DFT results

| Formula | Space group | Theory | Remark | Bulk over shear modulus | Longitudinal sound speed [km/s] | Transverse sound speed [km/s] | Mean sound speed [km/s] | Debye temperature [K] | Minimum lattice thermal conductivity [W/(m K)] |
|---|---|---|---|---|---|---|---|---|---|
| Cu2HgSnTeS3 | Cm | r2SCAN | - | 2.78 | 3.97 | 1.96 | 2.20 | 229 | 0.54 |
| Sr2AgBiS4 | P2/m | r2SCAN+rVV10 | - | 2.25 | 4.34 | 2.29 | 2.56 | 262 | 0.59 |
| Ta4GaSiC2 | P-6m2 | r2SCAN | metallic, and in good metals electrons carry most of the heat | 2.00 | 5.39 | 2.95 | 3.29 | 407 | 1.1 |
| CaPd4AlSn2 | R-3m | r2SCAN | metallic, and in good metals electrons carry most of the heat | 2.64 | 3.76 | 1.89 | 2.12 | 237 | 0.59 |
| Cr9CoB6 | I4/m | r2SCAN | metallic, and in good metals electrons carry most of the heat | 1.07 | 8.30 | 5.36 | 5.88 | 837 | 2.4 |
| alpha-NaFeO2 | - | r2SCAN+U | - | 1.58 | 7.38 | 4.32 | 4.79 | 649 | 1.8 |
| SrLa3Cu4O10 | Pm | r2SCAN | metallic, and in good metals electrons carry most of the heat | 2.05 | 5.68 | 3.09 | 3.45 | 444 | 1.2 |
| Y2CoPtO6 | P21/c | r2SCAN+U | - | 2.94 | 5.97 | 2.88 | 3.24 | 427 | 1.3 |
| MnV3O8 | Cm | r2SCAN+U | - | 2.37 | 7.51 | 3.90 | 4.37 | 575 | 1.7 |
| La8Ge5Te | I-4 | r2SCAN | metallic, and in good metals electrons carry most of the heat | 1.87 | 3.69 | 2.06 | 2.29 | 220 | 0.45 |
| Ti6IrBi2 | P-62m | r2SCAN | metallic, and in good metals electrons carry most of the heat | 2.32 | 4.42 | 2.31 | 2.59 | 289 | 0.71 |
| ZrOsP | Pnma | r2SCAN | metallic, and in good metals electrons carry most of the heat | 1.95 | 6.01 | 3.32 | 3.70 | 442 | 1.1 |